crystal & space group & system & functional & calculated band gap [eV] \\
\hline
Zr$_{2}$IrP(001) slab & P2$_{1}$/m & 14.1 Å film & HSE06 & 0.00 \\